Compound; Symmetry; Method; Plasma frequency [eV]; Rms Fermi velocity [×10⁵ m/s]; Resistivity times mean free path [×10⁻¹⁶ Ω m²]; Lowest plasma frequency [eV]; Highest plasma frequency [eV]; Resistivity times mean free path along best axis [×10⁻¹⁶ Ω m²]
Ag₂LaSr₂; P4/mbm, #127; r²SCAN; 2.51; 2.88; 25.7; 2.30; 2.88; 21.8
Au₃Ir₃RhLa₈; R3̄m, #166; r²SCAN; 2.21; 3.49; 37.9; 2.15; 2.34; 30.1